{"formula": "Mg2Ir6B", "sg": "Fm-3m", "xc": "r2SCAN", "mean atomic volume [Å³ per atom]": 13.9}